Crystal, Space group, Method, Cell volume per atom [Å3/atom]
Mo2SSe3, C2/m, r²SCAN+rVV10, 20.1
CuAg, P-3m1, r²SCAN+SOC, 14.6